According to r²SCAN, orthorhombic Sc7Rh2S2 (scandium rhodium sulfide) (space group No. 44) has an absorptive part of the interband relative permittivity at 3 eV of 10 and an absorptive part of the interband relative permittivity at 5 eV of 7.6.

At the r2SCAN+rVV10 level, orthorhombic LiPb2SbSe4 (space group No. 74) shows an absorptive part of the interband relative permittivity at 0.5 eV of 4.1, an absorptive part of the interband relative permittivity at 0.75 eV of 6.5, an absorptive part of the interband relative permittivity at 1 eV of 10, an absorptive part of the interband relative permittivity at 1.25 eV of 15, an absorptive part of the interband relative permittivity at 1.5 eV of 18 and an absorptive part of the interband relative permittivity at 2 eV of 27.